- (100)-oriented MnFe7 surface [Cmmm], 4.2 Å film: DFT-PBEsol (remark: doubtful) nearest-neighbor distance averaged over all atoms 2.378 angstrom, film thickness measured between the outermost atomic centers 3.019 angstrom, closest atom–atom distance 2.331 angstrom
- CaCuBi [Pnma], (010) surface, 11.5 Å film: DFT-HSE06 electron affinity 3.39 eV